Simulation summary

Calculations on Pd2Te [No. 62] with r2SCAN yield a reflectivity at 450 nm of 45 %, a reflectivity at 550 nm of 48 %, a reflectivity at 633 nm of 55 % and a reflectivity at 650 nm of 57 %.
With r2SCAN, we obtain for CHfSbTi [No. 164] a reflectivity at 450 nm of 42 %, a reflectivity at 550 nm of 54 %, a reflectivity at 633 nm of 55 % and a reflectivity at 650 nm of 56 %.